[HSE06 ΔSCF on r2SCAN+rVV10 geometries] OH-terminated α-cristobalite SiO₂(101) bearing 4.9 single Si–OH groups per square nanometer, C atom (in C4H9AlO; bonded to 3 H and C; one of 2 alike) of the adsorbed product of the step O-AlMe(OiPr)* + H → O-Al(OiPr)(CH2)* + H2 (earlier: AlMe2(OiPr) monomer binds at O-H and loses Me as CH4), coverage 0.61 per nm² (remark: not checked against measurements; the product may have lower forms): shift in carbon 1s binding energy from that of carbon bonded to 3 H and one C in gaseous dimethylaluminium isopropoxide = -0.39 eV